O-decorated N vacancy close to the interface of Si3N4 on Si(001), z = 2.1 Å into amorphous Si3N4, with z = 0 at interface 1; DFT-r2SCAN (remark: one site in one model; one charge is only metastable; the same calculation in HSE06 missed its lab check); +1/0 trap level above the silicon valence band edge 1.11 eV